Compound  Case  Theory  Remark  Defect transition level (+3/+1) above EV of GaN [eV]
(V_O + H) near the interface of GaN(0001) with overlying Al2O3  1.1 Å into the amorphous Al2O3 from interface 1, the Ga face, (0001), of GaN against Al2O3  HISS  one site in one model; the passivant doesn't stay bonded at the defect; includes a wider rearrangement of the stack; the same calculation in HSE06 missed its lab check  1.72